Calculated properties

At the HSE06 level, Cr on Al's site in α-Al2O3 in R-3c (charge -1, spin 2, about C1 symmetry, nucleus: Al with 6 O at 1.81 to 1.99 Å, 3.2 Å from the atom with the most spin) shows a ²⁷Al C_Q of -3.43 MHz, a η_EFG of 0.78, a spin-up minus spin-down electron count in the atom's Voronoi cell of 0.003 electrons, a spin-up minus spin-down s occupation in the atom's PAW sphere of 0.001 electrons, a p contribution to the site's PAW-sphere spin magnetisation of 0.001 electrons and a d-projected spin magnetization within the atom's PAW sphere of 0.001 electrons.
At the DD-PBE0 on HSE06 geometries level, Tc_Al in wurtzite aluminum nitride (charge +1, spin 1/2, about Cs symmetry, nucleus: Al with 4 N at 1.89 to 1.91 Å, 3.22 Å from the atom with the most spin) shows a ²⁷Al C_Q of -1.60 MHz and a spin-up minus spin-down electron count in the atom's Voronoi cell of 0.005 electrons.